Simulation summary

compound; space group; functional; result; observed
CsAgSiAs2; Cmme, orthorhombic; r2SCAN; energy of formation -0.4 eV/atom; -
KAsF6; R-3m; r2SCAN0; calculated band gap 9.8 eV; -
La2Cu2O5; Pmc21, orthorhombic; a learned potential, which relaxed it where DFT didn't; "volume, as a learned potential alone relaxes it 12.99 Å³ per atom; formation energy, as a learned potential alone relaxes it -2.386 eV per atom; energy above rivals, as a learned potential alone relaxes it 60 meV per atom"; -
vacancy-ordered double perovskite rubidium hexaiodoplatinate; -; rev-vdW-DF2; energy of formation -0.8 eV/atom; -
Mn5Fe2S8; I-4m2, tetragonal; r2SCAN; energy of formation -0.9 eV/atom; -
Ruddlesden–Popper SrNd2Al2O7; -; r2SCAN; energy of formation -3.5 eV/atom; -
Mn2UO6; P312, trigonal; r2SCAN+U; volume 12 Å³/atom; -
Cs3NO4; P-43m, cubic; r2SCAN; energy of formation -0.9 eV/atom; -
Zn4TlAs3; Amm2, orthorhombic; r2SCAN; "density 6.43 g/cm³; energy above competing phases 26 meV/atom; cohesive energy 2.24 eV/atom"; -
Na3Fe2O5; P-1, triclinic; r2SCAN+U; energy of formation -1.7 eV/atom; -
BaFe2(AsO4)2; P1, triclinic; r2SCAN+U; energy of formation -1.9 eV/atom; -
rock-salt SnSe; Fm-3m; HSE06 with spin-orbit coupling; calculated band gap 0.2 eV; SnSe (Pnma): band gap = 0.9 eV (indirect)